Cr2PrSi2C (P4/mmm), no spin; r²SCAN; average volume per atom 14.2 Å3/atom
Cu2AsO4 (Pnma); r2SCAN+U; average volume per atom 11.0 Å3/atom